Computed values

substitutional N on the B site (N_B) in freestanding monolayer h-BN by HSE (remark: not checked against measurements) => ΔHf of the neutral defect from N2 gas and α-B 6.79 eV, E_f (q = 0, B-rich) 9.46 eV, E_f (q = 0, N-rich) 4.12 eV
Ga2O3 in the amorphous state, Ga atom (bonded to 5 O; to 4 O without the defect; 3.75 Å from the defect) at interstitial H (charge +1; as a hydroxyl; nearest metals Ga at 2.4 Å, Ga at 2.5 Å, Ga at 2.5 Å, Ga at 2.7 Å and Ga at 2.8 Å) by r²SCAN (remark: not checked against measurements; a learned potential made the glass; without the cell's charged background, about 0.2 eV higher per unit of positive charge; with the core hole its sign may differ) => initial-state Ga 1s core-level shift (CLS) from the mean Ga binding energy in the defect-free film 0.18 eV, defect-induced initial-state shift in the Ga 1s binding energy of the same atom -0.02 eV
tungsten (W), Ta at a substitutional site by RPBE (remark: the same calculation in PBEsol missed its lab check) => trace of the relaxation volume tensor 1.7 Å³, dE_f/dε for biaxial strain in the (110) plane, tension positive -38 meV/%, strain derivative of the defect formation energy under uniaxial tension along [100] -14 meV/%
N in place of one Pt atom 4.6 Å below the Pt(111) surface, N relaxes off the site by rev-vdW-DF2 (remark: this method missed its lab check on pure metals) => ΔE for host + NH3(g) → host with N in place of one Pt + 3/2 H2(g) + Pt(s) 3.31 eV
bare Mo(110), reaction [C6H5N]H* + MoO2Cl2 → [C6H5N]MoO2Cl* + HCl at a full inhibitor layer of aniline (bound by aniline → C6H6N* + ½ H2; 2.6 per nm²), 1.54 nm² cell by r2SCAN+rVV10 => q_Bader of the reacting N atom at the transition state -1.25 e, q_Bader of the reacting H atom at the transition state 0.38 e, q_Bader of the reacting Mo atom at the transition state 2.44 e, q_Bader of the reacting Cl atom at the transition state -0.50 e
breaking of the silicon–silicon bond in Si(GeH3)2(OH)-SiH3 (a molecular model of SiGe) by the OH⁻ ion in water, 3 additional explicit water molecules, 1 M etchant, associative mechanism by LC-ωPBE-D3(BJ)/SMD//B3LYP-D4 (remark: this method missed its lab check) => Δ‡G at 25 °C (greatest increase from the reactants or any preceding local minimum) 62.3 kJ/mol, log10(k_Eyring/s⁻¹) per bond at 25 °C with 1 mol/L etchant 1.9
reaction RuCp2(g) + 20 O3(g) → Ru(s) + 10 CO2(g) + 5 H2(g) + 20 O2(g) by CCSD(T) with measured sublimation enthalpies => ΔrH(298 K) -72.90 eV
Ruddlesden-Popper Sr2TiO4 with 1 La and 1 Na substituting for Sr per 4 formula units, lowest arrangement found, stress-free, space group Cm, the ideal Ruddlesden-Popper cell's axes a ≤ b by DFT-LDA (remark: the same calculation in r2SCAN+rVV10 missed its lab check; the cell is polar, so this may be a frozen ferroelectric's response) => soft-mode frequency (E ∥ a) 96 cm⁻¹, b-axis soft-mode frequency 149 cm⁻¹, soft-mode frequency ωs in the c direction 224 cm⁻¹, soft-mode dielectric strength normalised to the sum over all polar phonons (E ∥ a) 0.20, relative contribution of the soft mode to the lattice dielectric constant along b 0.17, soft-mode fraction of the ionic dielectric constant along c 0.14
CuAu-I ordered InGaAs2 (P-4m2), In antisite on the As site, N↑ − N↓ equivalent to 1 μB at q = +1 and 0 μB at q = 0 by r²SCAN (remark: such values missed their lab check) => effective phonon energy ħΩ in charge state +1, along the +1/0 configuration coordinate 8 meV, energy released on relaxing charge state 0 from the equilibrium geometry of charge state +1 to its own 0.18 eV, electron–phonon coupling strength (Huang–Rhys factor) in charge state 0, from the geometry of charge state +1 18, effective phonon energy ħΩ in charge state 0, along the +1/0 configuration coordinate 9 meV
non-crystalline In–Ga–Zn oxide with [In]:[Ga]:[Zn] = 1:2:1, Ga atom (bonded to 4 O at 1.85 to 1.89 Å), melt-quench model no. 2, without defects by LAK on r2SCAN geometries (remark: such values missed their lab check; a learned potential made the glass) => ⁷¹Ga C_Q 14.2 MHz
gaseous Mo(NMe2)2, name: bis(dimethylamido)molybdenum by binary-encounter-Bethe (BEB) theory on Hartree-Fock orbitals with an ωB97M-V threshold (remark: not checked against measurements; Hartree-Fock's electronic state may differ from DFT's) => peak value of the total electron ionisation cross-section Q_ion 21.0 Å², peak position of the electron-impact ionization cross section 74 eV
gas-phase ion-pair formation e⁻ + n-C3F7OCF=CF2 → CF3CFCF2OCFCF2⁺ (rearranged) + F⁻ + e⁻, parent molecule: perfluoro(propyl vinyl ether) by PBE0-D3(BJ)//ωB97X-D3(BJ) (remark: not checked against measurements; a ground state's spin is unsure) => minimum energy thermochemically required for the reaction at 0 K 10.71 eV
p(2×2)-reconstructed Si(100) (initially bare, buckled dimers) after an uptake of 10.2 Cl atoms nm⁻², one impact of a neutral 25 eV Ar atom, incident along the normal, on a line that passes 1.55 Å from Cl 0.7 Å below the top and 1.81 Å from Cl 1.9 Å below the top, slab at 0 K, depths below the host's highest atom, negative above it by r2SCAN molecular dynamics (remark: one trajectory, not a mean) => kinetic energy of the substrate at t = 40.9 fs 6.83 eV, kinetic energy of the substrate at t = 90.7 fs 7.28 eV, kinetic energy of the substrate at t = 196.8 fs 8.32 eV, kinetic energy of the substrate at t = 340.8 fs 6.84 eV, kinetic energy of the substrate at t = 445.8 fs 6.25 eV, kinetic energy of the substrate at t = 487.8 fs 5.75 eV
m-hafnia, Se substitutional on O, on O bonded to 3 Hf at 2.08 Å on average, magnetization 1 μB per cell at charge +3 and 0 μB per cell at charge +2 by HISS (remark: it has rearranged away from the named sites; one charge is never the lowest (negative U); the host also self-traps holes; such values missed their lab check) => vertical optical emission energy, defect to valence band, charge +2 before capture 0.43 eV, Franck-Condon photoionization energy for hole release from charge +3 2.91 eV
alpha-quartz silicon dioxide, O-site vacancy adjacent to a Hf substitutional on Si, total magnetic moment 0 μB for q = +2 and 1 μB for q = +1, metastable configuration at q = +2 by r²SCAN (remark: a lower electronic state was found; one charge is never the lowest (negative U); one vibration describes it poorly; such values missed their lab check) => electron–phonon coupling strength (Huang–Rhys factor) in charge state +2, from the geometry of charge state +1 72, effective phonon energy ħΩ in charge state +2, along the +2/+1 configuration coordinate 44 meV, electron–phonon coupling strength (Huang–Rhys factor) in charge state +1, from the geometry of charge state +2 62, effective phonon energy ħΩ in charge state +1, along the +2/+1 configuration coordinate 26 meV, emission FWHM at 0 K for electron capture in charge state +2 0.49 eV
diffusion of the Mo vacancy in bulk C11b MoSi2 by GGA-PBEsol (remark: not checked against measurements) => migration energy 5.62 eV
gas-phase reaction Rh(MeCp)(cod) + NH3 → Rh(NH2)(cod) + MeCpH, cod: 1,5-cyclooctadiene by transition-state theory on ωB97M(2)//PBE0-D3(BJ) (remark: not checked against measurements; the saddle lies below the separated products; the barrier from the reactants' complex may be much higher) => common logarithm of the pseudo-unimolecular rate constant in s⁻¹ at 200 °C with the co-reactant at 100 Pa -17.1, common logarithm of the pseudo-unimolecular rate constant in s⁻¹ at 300 °C with the co-reactant at 100 Pa -13.0, common logarithm of the pseudo-unimolecular rate constant in s⁻¹ at 400 °C with the co-reactant at 100 Pa -10.7
gas-phase dissociation Ta(OMe)3 → Ta(OMe)2 + OCH3 by r2SCAN-D4//ωB97X-D3(BJ) (remark: not checked against measurements; a ground state's spin is unsure) => ΔE_diss(0 K) 4.59 eV
amorphous InGaZnO4 of low density (5.53 g/cm³), Ga atom (bonded to 4 O; 3.92 Å from the defect) at an O vacancy holding one H (charge -1; as H on metal; the missing O was bonded to 1 In, 1 Ga and 2 Zn; nearest metals Ga at 1.9 Å, Zn at 2.0 Å, In at 2.2 Å, Zn at 2.7 Å and Ga at 3.5 Å) by r²SCAN (remark: such values missed their lab check; a learned potential made the glass; it may ionize in a larger cell; metals trap two of the electrons, and in HSE06 such forms are almost never as stable as charge +1) => ⁷¹Ga C_Q 10.9 MHz, electric-field-gradient (EFG) asymmetry η 0.67
Ge-alloyed polar Pca2₁ Hf0.5Zr0.5O2 with Ge on 6.25% of cation sites, (001)-oriented film at -2% epitaxial strain, biaxial, one Hf15Zr15Ge2O64 special quasirandom structure, uniform switching in which polar layers become spacers and vice versa by HSE06 on r2SCAN+rVV10 geometries (remark: not checked against measurements) => ferroelectric switching barrier 38.1 meV per formula unit
hydroxylated α-Al2O3(0001) (15.3 bridging OH per nm²) with adsorbed BrF3, undissociated, 0.73 molecules/nm² by r2SCAN+rVV10 => shortest Br_ads–O_surf bond distance 2.20 Å, d_min(H···F) for O-H···F hydrogen bonds donated by the surface 1.84 Å, largest change in d(Br–F) from the free to the adsorbed molecule 0.092 Å
H:Si0.5Ge0.5(100)-2×1 with one terminal H on each of the two atoms of every dimer, recoil ejection of SiH from the surface, outward momentum normal to the surface imparted to the entire SiH moiety, attached via 3 Si–Ge bonds with its Si lying 1.47 Å beneath the topmost atom, 1.22 nm² simulation cell, 0 K by r2SCAN molecular dynamics (remark: not checked against measurements) => estimated outward kinetic energy Ek retained by SiH after ejection by a recoil of 8.318 eV 0.21 eV, estimated outward kinetic energy Ek retained by SiH after ejection by a recoil of 8.674 eV 0.85 eV, estimated outward kinetic energy Ek retained by SiH after ejection by a recoil of 9.422 eV 1.99 eV
GaN(0001), with OH on three in four of the top Ga atoms and H2O on the rest, band of the torsion of OH2 bonded to Ga (mixed with the torsion of OH bonded to Ga; the 3rd highest in wavenumber of 3 such; one mode per cell), 1.0 nm² cell by rev-vdW-DF2 (remark: not checked against measurements; the slab has an unscreened polarization field) => IR band intensity per simulation cell (electric field along the surface normal) 0.1 km/mol
Ta2O5 in the amorphous state, reaction Ta-O + H2 → Ta-H + H-O of one molecule with one Ta-O bond, lowest located in a site search for this bond type by rev-vdW-DF2 on r2SCAN+rVV10 geometries (remark: the same calculation in r2SCAN+rVV10 missed its lab check on reaction energies; a learned potential made the glass; the search is unsure in glasses with a metal; reducing the cations instead may be far more favourable; the attacked bond doesn't fully break) => ΔEr with respect to the isolated gas molecule and the empty glass host (exothermic if < 0) 0.24 eV